Computed values

Task: estimate the r²SCAN result for wurtzite-structure GaN with 33.3% of its cation sites occupied by Y ((0001) film, +1% biaxial strain, one Ga₃₂Y₁₆N₄₈ SQS) (remark: not checked against measurements).
Answer: ε11^S (static, ⊥ c) 11.93 and static k value along c at fixed strain 16.00

Task: estimate the GGA-PBEsol result for wurtzite-structure Zn₀.₆₇Mg₀.₃₃O with 8.33% of its cation sites occupied by Be (fully relaxed, single Zn₂₈Mg₁₆Be₄O₄₈ SQS) (remark: not checked against measurements).
Answer: ε11^S (static, ⊥ c) 8.11 and static k value along c at fixed strain 9.04

Q: What does r²SCAN+rVV10 give for wurtzite ZnO with Ca on 8.33% of the cation sites ((0001) film at +1% biaxial strain, one quasi-random Zn44Ca4O48 cell) (remark: not checked against measurements)?
A: The ε11^S (static, ⊥ c) is 8.71 and the static k value along c at fixed strain is 10.04.

Task: estimate the LDA result for wurtzite-structure GaN with 16.7% of its cation sites occupied by Lu ((0001) film, -3% biaxial strain, one Ga₄₀Lu₈N₄₈ SQS) (remark: not checked against measurements).
Answer: ε11^S (static, ⊥ c) 9.80 and static k value along c at fixed strain 11.12

Q: What does r²SCAN give for wurtzite ZnO:Sn with 4.17% cation-site substitution and 4.17% of cation sites vacant for charge compensation (fully relaxed, single Zn₄₄Sn₂O₄₈ SQS) (remark: not checked against measurements)?
A: The ε11^S (static, ⊥ c) is 9.04 and the static k value along c at fixed strain is 12.22.

Q: What does r²SCAN give for wurtzite Zn₀.₆₇Mg₀.₃₃O:La with 12.5% cation-site substitution and 6.25% of cation sites vacant for charge compensation (fully relaxed, single Zn₂₃Mg₁₆La₆O₄₈ SQS) (remark: not checked against measurements)?
A: The ε11^S (static, ⊥ c) is 10.17 and the static k value along c at fixed strain is 12.54.

Q: What does HSE give for wurtzite GaN with Ca on 25% of the cation sites and Si on 25% of the cation sites (stress-free, one quasi-random Ga24Ca12Si12N48 cell) (remark: not checked against measurements)?
A: The ε11^S (static, ⊥ c) is 10.63 and the static k value along c at fixed strain is 11.60.

Q: What does GGA-PBEsol give for wurtzite-structure Al₀.₆₇Sc₀.₃₃N with 8.33% of its cation sites occupied by La ((0001) film, -1% biaxial strain, one Al₂₈Sc₁₆La₄N₄₈ SQS) (remark: not checked against measurements)?
A: The ε11^S (static, ⊥ c) is 11.89 and the static k value along c at fixed strain is 15.63.

Q: What does LDA give for wurtzite-structure Al₀.₈₃Sc₀.₁₇N with 50% of its cation sites occupied by Ga (fully relaxed, single Ga₂₄Al₁₆Sc₈N₄₈ SQS)?
A: The ε11^S (static, ⊥ c) is 9.80 and the static k value along c at fixed strain is 11.53.

Task: estimate the LDA result for wurtzite-type Al₀.₇₅Sc₀.₂₅N doped with magnesium on 2.08% of the cation sites and oxygen on 2.08% of the anion sites (fully relaxed, single Al₃₅Sc₁₂MgN₄₇O SQS).
Answer: ε11^S (static, ⊥ c) 9.39 and static k value along c at fixed strain 12.63

Task: estimate the r²SCAN+rVV10 result for wurtzite-structure Al₀.₆₇Sc₀.₃₃N with 16.7% of its cation sites occupied by B ((0001) film, +3% biaxial strain, one Al₂₄Sc₁₆B₈N₄₈ SQS) (remark: not checked against measurements).
Answer: ε11^S (static, ⊥ c) 11.49 and static k value along c at fixed strain 18.56

Q: What does LDA give for wurtzite AlN alloyed with Sr and Hf at 8.33% and 8.33% of the cation sites, respectively (fully relaxed, single Al₄₀Sr₄Hf₄N₄₈ SQS)?
A: The ε11^S (static, ⊥ c) is 9.50 and the static k value along c at fixed strain is 11.95.

Q: What does GGA-PBEsol give for wurtzite AlN alloyed with Mg and Si at 16.7% and 16.7% of the cation sites, respectively ((0001) film, +2% biaxial strain, one Al₃₂Mg₈Si₈N₄₈ SQS) (remark: not checked against measurements)?
A: The ε11^S (static, ⊥ c) is 9.09 and the static k value along c at fixed strain is 10.51.

Q: What does r²SCAN give for wurtzite GaN with Mg on 8.33% of the cation sites and Hf on 8.33% of the cation sites (stress-free, one quasi-random Ga40Mg4Hf4N48 cell) (remark: not checked against measurements)?
A: The ε11^S (static, ⊥ c) is 9.94 and the static k value along c at fixed strain is 11.95.

Q: What does LDA give for wurtzite-structure GaN with 8.33% of its cation sites occupied by La ((0001) film, -1% biaxial strain, one Ga₄₄La₄N₄₈ SQS) (remark: not checked against measurements)?
A: The ε11^S (static, ⊥ c) is 11.15 and the static k value along c at fixed strain is 12.58.

Task: estimate the r²SCAN+rVV10 result for wurtzite Al₀.₆₇Sc₀.₃₃N alloyed with Ca and Si at 4.17% and 4.17% of the cation sites, respectively (fully relaxed, single Al₂₈Sc₁₆Si₂Ca₂N₄₈ SQS).
Answer: ε11^S (static, ⊥ c) 9.71 and static k value along c at fixed strain 12.88

Task: estimate the GGA-PBEsol result for wurtzite-structure GaN with 16.7% of its cation sites occupied by Sc ((0001) film, +2% biaxial strain, one Ga₄₀Sc₈N₄₈ SQS) (remark: not checked against measurements).
Answer: ε11^S (static, ⊥ c) 11.28 and static k value along c at fixed strain 13.24

Q: What does GGA-PBEsol give for wurtzite-structure ZnO with 16.7% of its cation sites occupied by Mg ((0001) film, +1% biaxial strain, one Zn₄₀Mg₈O₄₈ SQS) (remark: not checked against measurements)?
A: The ε11^S (static, ⊥ c) is 9.02 and the static k value along c at fixed strain is 10.08.

Q: What does GGA-PBEsol give for wurtzite-structure AlN with 25% of its cation sites occupied by Sc ((0001) film, -1% biaxial strain, one Al₃₆Sc₁₂N₄₈ SQS) (remark: not checked against measurements)?
A: The ε11^S (static, ⊥ c) is 9.46 and the static k value along c at fixed strain is 12.16.

Q: What does HSE give for wurtzite-structure Al₀.₈₃Sc₀.₁₇N with 8.33% of its cation sites occupied by Y (fully relaxed, single Al₃₆Sc₈Y₄N₄₈ SQS)?
A: The ε11^S (static, ⊥ c) is 9.11 and the static k value along c at fixed strain is 12.05.

Q: What does r²SCAN give for wurtzite AlN alloyed with Ca and Ti at 8.33% and 8.33% of the cation sites, respectively ((0001) film, -1% biaxial strain, one Al₄₀Ca₄Ti₄N₄₈ SQS) (remark: not checked against measurements)?
A: The ε11^S (static, ⊥ c) is 8.88 and the static k value along c at fixed strain is 11.16.

Q: What does GGA-PBEsol give for wurtzite Al0.67Sc0.33N with Mg on 8.33% of the cation sites and Si on 8.33% of the cation sites (stress-free, one quasi-random Al24Sc16Si4Mg4N48 cell)?
A: The ε11^S (static, ⊥ c) is 10.18 and the static k value along c at fixed strain is 14.51.

Q: What does HSE give for wurtzite GaN alloyed with Sr and Hf at 12.5% and 12.5% of the cation sites, respectively (fully relaxed, single Ga₃₆Sr₆Hf₆N₄₈ SQS) (remark: not checked against measurements)?
A: The ε11^S (static, ⊥ c) is 11.05 and the static k value along c at fixed strain is 12.59.

Task: estimate the GGA-PBEsol result for wurtzite AlN alloyed with Mg and Si at 8.33% and 8.33% of the cation sites, respectively ((0001) film, +2% biaxial strain, one Al₄₀Mg₄Si₄N₄₈ SQS) (remark: not checked against measurements).
Answer: ε11^S (static, ⊥ c) 8.88 and static k value along c at fixed strain 10.47